Calculated properties

Formula & Case & Functional & Remark & Intensity-weighted centroid of the harmonic frequencies [cm^-1] & ν̃_harm with H replaced by ²H [cm^-1] \\
\hline
α-cristobalite SiO$_2$(101) slab bearing 4.9 single silanols (≡Si-OH) per square nanometer of surface & band of the O-H stretch of weakly hydrogen-bonded OH bonded to Si (3 modes per cell) at the reacting site after the step O-SiMe3* + Al2Me6 → O-Al2Me5* + SiMe4 (earlier: SiMe3(NMe2) binds at O-H and loses NMe2 as HNMe2), computational cell 1.6 nm² in area & r²SCAN+rVV10 & such values missed their lab check in r2SCAN+rVV10; the product may have lower forms & 3723 & 2712 \\